Mg2CdS3 (3 3 -1) (Cc) by r2SCAN+rVV10 => surface energy σ 0.7 J m-2
PtTh3Te2 (P4/mmm) by r2SCAN+rVV10 => calculated band gap 0.0 eV
In3GaO6 (R-3) by DD-RSH-CAM with spin-orbit coupling => calculated band gap 4.1 eV
CaVSi2O6 (C2/c) by r2SCAN+U => ρ_calc 3.57 g/cm3, energy relative to competing phases -10 meV/atom
RbLuBeF6 (P21/m) by HSE06 => formation energy per atom -3.7 eV atom⁻¹
HfPd15Pb4 (P4/mmm) by r²SCAN => electrical resistivity due to phonon scattering at 300 K in the direction of highest conductivity, calculated with r²SCAN 35.89 μΩ-cm
Ag2CdSiS4 (Pna21) by r²SCAN => atomic volume 22 A^3/atom
BaCdS2 (Pnma), (100) surface by r2SCAN+rVV10 => surface energy σ 0.8 J m-2
Nb6Ni16Si7 G phase (1 1 0), without spin polarization by r²SCAN => surface energy σ 2.5 J m-2
Mg2In2Se5 (P-3m1), wavelength: 670, thickness: 2000, diameter: 20, bias: 3, gap: HSE06, bands: semilocal, shift: 0.52 by a photodiode's simulation (drift-diffusion from r2SCAN+rVV10 and HSE06, with an input set by hand) (remark: with an input set by hand) => photodiode 3 dB bandwidth 0.82 GHz, QE at 670 nm 25 %, η × f_3dB 0.21 GHz, saturation photocurrent density 144.3 A/cm²
BaCdGa4O8 (Imm2) by r²SCAN => atomic volume 14 A^3/atom
Ta5V (Cmmm) by r²SCAN => atomic volume 17 A^3/atom
LaTaN3 (0 1 2) (P21/c) by r²SCAN => work function φ 4.6 eV
Sc3Ti2N4 (C2/m) by r²SCAN => net magnetization 0.0 Bohr magnetons per atom
PtCuGa4 (P4/mmm) by r²SCAN => formation energy per atom -0.4 eV atom⁻¹
Magnéli phase V6O11, double counting: fixed, bands: pbesol, kelvin: 600 by PBEsol+DMFT at 600 K with a fixed double counting => magnetic-ion contribution to the states at the poorer edge of the DMFT gap (0 if there is no gap or a wide band sets it) 0.00 %